With DFT-r2SCAN, we obtain for Zr2Pd3In (P-3m1) an absorptive part ε2 of the interband dielectric function averaged from 800 to 2500 nm of 40.
Calculations on Cu8Au2Ge (copper gold germanide) (C2/m, no. 12) with DFT-r2SCAN yield an absorptive part ε2 of the interband dielectric function averaged from 800 to 2500 nm of 44.
Calculations on La3Ni4Sb4 (lanthanum nickel antimonide) (Immm, no. 71) with DFT-r2SCAN yield an absorptive part ε2 of the interband dielectric function averaged from 800 to 2500 nm of 27.
With DFT-r2SCAN, we obtain for Ag6AlSn intermetallic (P4/mmm, no. 123) an absorptive part ε2 of the interband dielectric function averaged from 800 to 2500 nm of 32.
With DFT-r2SCAN, we obtain for ScMo13P9 (scandium molybdenum phosphide) (P-6m2, no. 187) an absorptive part ε2 of the interband dielectric function averaged from 800 to 2500 nm of 51.
Calculations on AgAu12Al6 (R-3) with DFT-r2SCAN yield an absorptive part ε2 of the interband dielectric function averaged from 800 to 2500 nm of 64.
Calculations on Hg4I (mercury iodide) (C2/m, no. 12) with r2SCAN+rVV10 yield an absorptive part ε2 of the interband dielectric function averaged from 800 to 2500 nm of 12.
Calculations on Ti3NiGa2 (P4/mmm) with DFT-r2SCAN yield an absorptive part ε2 of the interband dielectric function averaged from 800 to 2500 nm of 33.
With DFT-r2SCAN, we obtain for CoPt intermetallic (C2/m, no. 12) an absorptive part ε2 of the interband dielectric function averaged from 800 to 2500 nm of 49.
Calculations on LaTaSi3 (lanthanum tantalum silicide) (P6_3/mmc, no. 194) with DFT-r2SCAN yield an absorptive part ε2 of the interband dielectric function averaged from 800 to 2500 nm of 20.
Calculations on Ag2Au3Al intermetallic (Cmmm, no. 65) with DFT-r2SCAN yield an absorptive part ε2 of the interband dielectric function averaged from 800 to 2500 nm of 35.
With DFT-r2SCAN, we obtain for Zr5Sn3 intermetallic (P6_3/mcm, no. 193) an absorptive part ε2 of the interband dielectric function averaged from 800 to 2500 nm of 27.
Calculations on MgPt4Cu3 intermetallic (Pmma, no. 51) with DFT-r2SCAN yield an absorptive part ε2 of the interband dielectric function averaged from 800 to 2500 nm of 41.
Calculations on Ba3Rh8B6 (barium rhodium boride) (Fmmm, no. 69) with DFT-r2SCAN yield an absorptive part ε2 of the interband dielectric function averaged from 800 to 2500 nm of 25.
With DFT-r2SCAN, we obtain for CaAgSi (Imm2) an absorptive part ε2 of the interband dielectric function averaged from 800 to 2500 nm of 9.3.
With DFT-r2SCAN, we obtain for TiV4W5 intermetallic (P4/mmm, no. 123) an absorptive part ε2 of the interband dielectric function averaged from 800 to 2500 nm of 27.
With r2SCAN+rVV10, we obtain for monoclinic NbTe2 an absorptive part ε2 of the interband dielectric function averaged from 800 to 2500 nm of 20.
Calculations on CaLaPdPt (Amm2) with DFT-r2SCAN yield an absorptive part ε2 of the interband dielectric function averaged from 800 to 2500 nm of 20.
Calculations on Y4PI5 (C2/m, no. 12) with r2SCAN+rVV10 yield an absorptive part ε2 of the interband dielectric function averaged from 800 to 2500 nm of 6.4.
With DFT-r2SCAN, we obtain for LiRhCu6 intermetallic (P-6m2, no. 187) an absorptive part ε2 of the interband dielectric function averaged from 800 to 2500 nm of 40.
With DFT-r2SCAN, we obtain for LaNiRuAs2 (P4/nmm) an absorptive part ε2 of the interband dielectric function averaged from 800 to 2500 nm of 25.
Calculations on ZnIn2Sn intermetallic (P4/mmm, no. 123) with DFT-r2SCAN yield an absorptive part ε2 of the interband dielectric function averaged from 800 to 2500 nm of 46.
With DFT-r2SCAN, we obtain for LiRhP (lithium rhodium phosphide) (P4/nmm, no. 129) an absorptive part ε2 of the interband dielectric function averaged from 800 to 2500 nm of 14.
Calculations on La6NiRuIn2 intermetallic (R-3, no. 148) with DFT-r2SCAN yield an absorptive part ε2 of the interband dielectric function averaged from 800 to 2500 nm of 39.